crystal & symmetry & case & functional & result \\
\hline
tetragonal VW₂Si₆(110) & #139 & 6.7 Å film & r²SCAN & mean distance to the nearest neighbour 2.515 Å; distance between the film's outermost nuclei 4.693 Å; shortest distance between two atoms 2.471 Å \\
hexagonal ScInS₂(112̄0) & #194 & 9.2 Å film & HSE06 & mean distance to the nearest neighbour 2.609 Å; distance between the film's outermost nuclei 8.863 Å; shortest distance between two atoms 2.426 Å \\
YIr2P2 & - & (100) film, about 8 Å thick (on the ordered crystal's own axes), with Co for the outermost Ir & PBEsol & mean distance to the nearest neighbour 2.403 Å; height between the outermost atoms 6.489 Å; distance from a replaced site to the nearest atom of the rest of the film 2.126 Å \\
SC16 GaAs(001) & - & 10.4 Å film & r²SCAN & mean distance to the nearest neighbour 2.398 Å; distance between the film's outermost nuclei 8.961 Å; shortest distance between two atoms 2.371 Å \\
Lu2TlF7 & Cmmm & (100) surface, 13.7 Å film & HSE06 & mean distance to the nearest neighbour 2.233 Å; distance between the film's outermost nuclei 13.21 Å; shortest distance between two atoms 2.073 Å \\
PtCuAl4 & C2/m & (100) surface, 6.7 Å film & r²SCAN & mean distance to the nearest neighbour 2.453 Å; distance between the film's outermost nuclei 4.543 Å; shortest distance between two atoms 2.421 Å \\
rhombohedral LaYBi₂(112̄0) & #166 & 9.1 Å film & r²SCAN & mean distance to the nearest neighbour 3.131 Å; distance between the film's outermost nuclei 7.171 Å; shortest distance between two atoms 3.033 Å \\
In2Ga2Se3Te & Pm & sheet, 1 layer & r²SCAN+D3(BJ) & mean distance to the nearest neighbour 2.575 Å; height between the outermost atoms 5.229 Å; lattice constant a 3.967 Å; lattice constant b 6.849 Å \\
TaFeB4 & P6/mmm & (11-20) surface, 9.3 Å film & r²SCAN & mean distance to the nearest neighbour 1.933 Å; distance between the film's outermost nuclei 7.711 Å; shortest distance between two atoms 1.749 Å \\
monoclinic WMo₂SnS₈ & #6 & 2D slab, 1 layer & r²SCAN+D3(BJ) & mean distance to the nearest neighbour 2.425 Å; height between the outermost atoms 3.142 Å; lattice constant a 3.258 Å; lattice constant b 11.60 Å \\
orthorhombic Y₃GaSi₃(100) & #44 & 9.7 Å film & r²SCAN & mean distance to the nearest neighbour 2.659 Å; distance between the film's outermost nuclei 8.380 Å; shortest distance between two atoms 2.336 Å \\
trigonal Zn₆Se₅Te(101̄0) & #157 & 6.0 Å film & HSE06 & mean distance to the nearest neighbour 2.420 Å; distance between the film's outermost nuclei 4.350 Å; shortest distance between two atoms 2.373 Å \\
TaCu5 & - & (101) film, about 10 Å thick ({301} on the underlying tetragonal axes), with Rh for the outermost Cu & PBEsol & mean distance to the nearest neighbour 2.491 Å; height between the outermost atoms 10.14 Å; distance from a replaced site to the nearest atom of the rest of the film 2.469 Å \\
NbIr2Cu & I4/mmm & (100) surface, 5.9 Å film & r²SCAN & mean distance to the nearest neighbour 2.624 Å; distance between the film's outermost nuclei 4.143 Å; shortest distance between two atoms 2.607 Å \\
Nb3V5 & Cmmm & (010) surface, 11.1 Å film & r²SCAN & mean distance to the nearest neighbour 2.586 Å; distance between the film's outermost nuclei 9.055 Å; shortest distance between two atoms 2.486 Å \\
monoclinic Co₆Cu(001) & #12 & 22.0 Å film & PBEsol & mean distance to the nearest neighbour 2.407 Å; distance between the film's outermost nuclei 20.69 Å; shortest distance between two atoms 2.341 Å \\
trigonal MgZn₃S₃Se(112̄0) & #156 & 7.8 Å film & HSE06 & mean distance to the nearest neighbour 2.319 Å; distance between the film's outermost nuclei 6.496 Å; shortest distance between two atoms 2.250 Å \\
tetragonal MnAl(101) & #123 & 12.8 Å film & PBEsol & mean distance to the nearest neighbour 2.565 Å; distance between the film's outermost nuclei 10.89 Å; shortest distance between two atoms 2.551 Å \\
cubic CaMgYZn(110) & #216 & 7.8 Å film & r²SCAN & mean distance to the nearest neighbour 3.093 Å; distance between the film's outermost nuclei 5.769 Å; shortest distance between two atoms 2.933 Å \\
SrNiCu2 & R-3m & (10-10) surface, 3.6 Å film & r²SCAN & mean distance to the nearest neighbour 2.460 Å; distance between the film's outermost nuclei 3.698 Å; shortest distance between two atoms 2.247 Å \\
RuRh2Ga3 & P-3m1 & (10-10) surface, 7.3 Å film & r²SCAN & mean distance to the nearest neighbour 2.510 Å; distance between the film's outermost nuclei 6.044 Å; shortest distance between two atoms 2.460 Å \\
tetragonal Ca₄Zn₃In(100) & #139 & 5.2 Å film & r²SCAN & mean distance to the nearest neighbour 3.020 Å; distance between the film's outermost nuclei 2.951 Å; shortest distance between two atoms 2.967 Å \\
tetragonal CeRh₂Ge₂(100) & #139 & 8.2 Å film & PBEsol & mean distance to the nearest neighbour 2.541 Å; distance between the film's outermost nuclei 6.559 Å; shortest distance between two atoms 2.392 Å \\
hexagonal Hf₄C₂AsSe(112̄0) & #187 & 8.5 Å film & r²SCAN & mean distance to the nearest neighbour 2.335 Å; distance between the film's outermost nuclei 7.593 Å; shortest distance between two atoms 2.163 Å \\
trigonal HfPt₂O₆(101̄0) & #162 & 13.5 Å film & r²SCAN & mean distance to the nearest neighbour 1.986 Å; distance between the film's outermost nuclei 12.01 Å; shortest distance between two atoms 1.956 Å \\
orthorhombic Ga₃As₂Sb(110) & #36 & 8.1 Å film & HSE06 & mean distance to the nearest neighbour 2.463 Å; distance between the film's outermost nuclei 7.522 Å; shortest distance between two atoms 2.404 Å \\
monoclinic Ba₆PtS₅(010) & #12 & 6.7 Å film & HSE06 & mean distance to the nearest neighbour 3.124 Å; distance between the film's outermost nuclei 4.344 Å; shortest distance between two atoms 3.107 Å \\
tetragonal Pb₄SnTe₅(001) & #139 & 16.0 Å film & HSE06 & mean distance to the nearest neighbour 3.133 Å; distance between the film's outermost nuclei 12.95 Å; shortest distance between two atoms 3.079 Å \\
Ag2CuSnSe4 & I-42m & (100) surface, 14.2 Å film & r²SCAN & mean distance to the nearest neighbour 2.482 Å; distance between the film's outermost nuclei 14.28 Å; shortest distance between two atoms 2.388 Å \\
BAs & - & (110) film, about 12 Å thick, with N for the outermost As & PBEsol & mean distance to the nearest neighbour 1.865 Å; height between the outermost atoms 8.975 Å; distance from a replaced site to the nearest atom of the rest of the film 1.517 Å \\
monoclinic Nb₂WMo₂S₁₀ & #8 & 2D slab, 1 layer & r²SCAN+D3(BJ) & mean distance to the nearest neighbour 2.414 Å; height between the outermost atoms 3.114 Å; lattice constant a 3.256 Å; lattice constant b 28.18 Å \\
tetragonal LaPdGe₂Si(100) & #107 & 8.9 Å film & r²SCAN & mean distance to the nearest neighbour 2.599 Å; distance between the film's outermost nuclei 6.911 Å; shortest distance between two atoms 2.379 Å \\